Computed values

We ran DFT-PBEsol on Mg substituting for In (site 1 of 3) in IrIn6 (P4/mmm) (1 in 24) and found that its substitutional energy is -0.4 eV.